DFT results

## surface-hydroxylated m-HfO2(-111) (2.3 OH_t and 2.3 OH_br per nm²), surface O atom (bonded to 3 Hf, and to Zr of the adsorbate; 1.2 Å below the adsorbate-free surface's top heavy atom) beside reacted ZrCl4 (split into Cl3Zr (on Hf and O) and Cl (on Hf)), surface coverage 0.76 nm⁻²
PBEsol ΔSCF on r²SCAN+rVV10 geometries results
remark: its lab check passed, but had no case like this; other products may be lower
core-level O 1s binding energy (from the vacuum level of the adsorbate-free surface, calibrated to one measured line): 535.12 eV
core-level O 1s binding-energy shift (relative to the substrate's own line): -0.23 eV

## α-cristobalite SiO2(101) surface with 4.9 single silanol groups per nm², O atom (in BCl3HHfO2; bonded to H, B and Hf) of the adsorbed product of the step B-O-H* + HfCl4 → B-O-HfCl3* + HCl (earlier: BCl3 binds at O-H and loses Cl as HCl, then H2O replaces the grafted group's Cl with OH, releasing HCl (twice)), surface coverage 0.61 nm⁻²
r²SCAN ΔSCF on r²SCAN+rVV10 geometries results
remark: its lab check passed, but had no case like this; the product may have lower forms
core-level O 1s binding energy (from the vacuum level of the adsorbate-free surface, calibrated to one measured line): 539.48 eV
core-level O 1s binding-energy shift (relative to the substrate's own line): 1.51 eV
initial-state part of the O 1s shift (relative to the substrate's own line): 1.12 eV
final-state (screening) part of the O 1s shift (relative to the substrate's own line): 0.39 eV